DFT results

1. triclinic F3 Li1 Ni1 (P1), transition: Curie: r²SCAN+rVV10 fit to orders, mean field mean-field Curie temperature by the fit to orders 84 K
2. tetragonal Mg2 O4 V1 (I4₁/amd): r²SCAN+U fit to orders, mean field mean-field Curie temperature by the fit to orders 4 K
3. monoclinic Cr2 I12 V3 (C2/m), transition: Curie: r²SCAN+rVV10 fit to orders, mean field mean-field Curie temperature by the fit to orders 135 K
4. tetragonal Br1 Cl2 Cr1 Cs1 (P4/mbm): r²SCAN+U+rVV10 fit to orders, mean field mean-field Curie temperature by the fit to orders 319 K
5. rhombohedral Cs1 F12 Ni4 (R3), transition: Curie: r²SCAN+U fit to orders mean-field Curie temperature by the fit to orders 237 K, Curie-Weiss temperature by the fit to orders 217 K, magnon bandwidth by the fit to orders 160 meV, spin-wave stiffness by the fit to orders 239 meV Å²
6. hexagonal Br1 Co1 O4 Re1 (P6₃mc), transition: Curie: r²SCAN fit to orders, mean field mean-field Curie temperature by the fit to orders 20 K
7. triclinic Li1 O8 V4 (P1), transition: Curie: r²SCAN+U fit to orders mean-field Curie temperature by the fit to orders 352 K, Curie-Weiss temperature by the fit to orders 311 K, magnon bandwidth by the fit to orders 316 meV, spin-wave stiffness by the fit to orders 257 meV Å²
8. tetragonal Co3 Fe9 O16 (P4̄m2), transition: Curie: r²SCAN+U fit to orders mean-field Curie temperature by the fit to orders 420 K, Curie-Weiss temperature by the fit to orders -320 K, magnon bandwidth by the fit to orders 105 meV, spin-wave stiffness by the fit to orders 186 meV Å²
9. triclinic La1 Mn1 Ni1 O6 Y1 (P1̄), transition: Curie: r²SCAN fit to orders, mean field mean-field Curie temperature by the fit to orders 241 K
10. orthorhombic Cr1 K1 Mn2 O6 (Cmcm), transition: Curie: r²SCAN+U fit to orders, mean field mean-field Curie temperature by the fit to orders 97 K
11. orthorhombic Cr1 F6 Pd1 Rb1 (Imma): r²SCAN+U fit to orders, mean field mean-field Curie temperature by the fit to orders 101 K
12. rhombohedral Cl4 Cs1 Mn1 (R3̄), transition: Curie: r²SCAN+U fit to orders, mean field mean-field Curie temperature by the fit to orders 292 K
13. monoclinic Ac2 Co1 Mn1 O6 (C2/m): r²SCAN+U fit to orders, mean field mean-field Curie temperature by the fit to orders 489 K
14. tetragonal Mn19 O20 Pb1 (I4̄), transition: Curie: r²SCAN+U fit to orders mean-field Curie temperature by the fit to orders 408 K, Curie-Weiss temperature by the fit to orders -1053 K
15. monoclinic As1 Mn1 O4 (C2/c), transition: Curie: r²SCAN fit to orders, mean field mean-field Curie temperature by the fit to orders 33 K
16. orthorhombic Bi1 Cr2 O8 Y1 (F222): r²SCAN+U fit to orders, mean field mean-field Curie temperature by the fit to orders 81 K